Crystal & Symmetry & Theory & Result \\
\hline
B2 Ga1 Ir5 Sc2 & P4/mbm & r²SCAN & electrons per atom (filled shells, Sc 3d) 1.8; band centre from the Fermi level (filled shells, Sc 3d) -3.17 eV; electrons per atom (filled shells, Ir 5d) 7.9; band centre from the Fermi level (filled shells, Ir 5d) -3.71 eV; electrons per atom (filled shells, Ga 4s) 1.1; band centre from the Fermi level (filled shells, Ga 4s) -8.14 eV \\
In1 Ru1 Sc3 & Fmmm & r²SCAN & electrons per atom (filled shells, Sc 3d) 1.8; band centre from the Fermi level (filled shells, Sc 3d) -1.78 eV; electrons per atom (filled shells, Ru 4d) 7.6; band centre from the Fermi level (filled shells, Ru 4d) -2.32 eV; electrons per atom (filled shells, In 5s) 1.2; band centre from the Fermi level (filled shells, In 5s) -5.98 eV \\
Ca1 Ga2 Sn2 Sr1 & P6$_{3}$/mmc & r²SCAN & electrons per atom (filled shells, Sn 5p) 3.3; band centre from the Fermi level (filled shells, Sn 5p) -2.59 eV \\
Hf2 Mg1 Sc8 & C2/m & r²SCAN & electrons per atom (filled shells, Sc 3d) 1.9; band centre from the Fermi level (filled shells, Sc 3d) -0.96 eV; electrons per atom (filled shells, Hf 5d) 3.2; band centre from the Fermi level (filled shells, Hf 5d) -1.11 eV \\
In3 Pt2 Zr3 & P$\bar{6}$2m & r²SCAN & electrons per atom (filled shells, Zr 4d) 3.0; band centre from the Fermi level (filled shells, Zr 4d) -2.74 eV; electrons per atom (filled shells, Pt 5d) 8.8; band centre from the Fermi level (filled shells, Pt 5d) -4.29 eV; electrons per atom (filled shells, In 5s) 1.1; band centre from the Fermi level (filled shells, In 5s) -6.28 eV \\
Ba2 Ge1 In3 Zn4 & P$\bar{4}$m2 & r²SCAN & electrons per atom (filled shells, Ba 5p) 6.0; band centre from the Fermi level (filled shells, Ba 5p) -13.55 eV; electrons per atom (filled shells, Zn 3d) 10; band centre from the Fermi level (filled shells, Zn 3d) -7.33 eV; electrons per atom (filled shells, In 5s) 1.6; band centre from the Fermi level (filled shells, In 5s) -5.38 eV \\
Au2NbGa & P4/mmm & r²SCAN & electrons per atom (filled shells, Ga 4p) 2.3; band centre from the Fermi level (filled shells, Ga 4p) -4.46 eV \\
Ga5 Ti4 V1 & P4/mmm & r²SCAN & electrons per atom (filled shells, Ti 3d) 3.0; band centre from the Fermi level (filled shells, Ti 3d) -1.48 eV; electrons per atom (filled shells, V 3d) 3.9; band centre from the Fermi level (filled shells, V 3d) -1.85 eV; electrons per atom (filled shells, Ga 4s) 1.1; band centre from the Fermi level (filled shells, Ga 4s) -7.08 eV \\
Rh2 Sb1 Sn1 & Pmn2$_{1}$ & r²SCAN & electrons per atom (filled shells, Rh 4d) 8.5; band centre from the Fermi level (filled shells, Rh 4d) -2.64 eV; electrons per atom (filled shells, Sn 5s) 1.4; band centre from the Fermi level (filled shells, Sn 5s) -7.71 eV; electrons per atom (filled shells, Sn 5p) 2.5; band centre from the Fermi level (filled shells, Sn 5p) -3.40 eV \\
Al3 Ca2 Rh1 & R$\bar{3}$m & r²SCAN & electrons per atom (filled shells, Rh 4d) 8.6; band centre from the Fermi level (filled shells, Rh 4d) -2.20 eV; electrons per atom (filled shells, Al 3p) 2.6; band centre from the Fermi level (filled shells, Al 3p) -2.64 eV \\
S6 Ta1 Ti2 & P$\bar{3}$1m & r2SCAN+rVV10 & electrons per atom (filled shells, Ti 3d) 2.7; band centre from the Fermi level (filled shells, Ti 3d) -3.57 eV; electrons per atom (filled shells, Ta 5d) 3.6; electrons per atom (filled shells, S 3p) 4.5; band centre from the Fermi level (filled shells, S 3p) -3.63 eV \\
Al5 Au1 Sc6 & Cmmm & r²SCAN & electrons per atom (filled shells, Sc 3d) 1.9; band centre from the Fermi level (filled shells, Sc 3d) -1.96 eV; electrons per atom (filled shells, Au 5d) 9.6; band centre from the Fermi level (filled shells, Au 5d) -5.16 eV; electrons per atom (filled shells, Al 3p) 2.5; band centre from the Fermi level (filled shells, Al 3p) -2.67 eV \\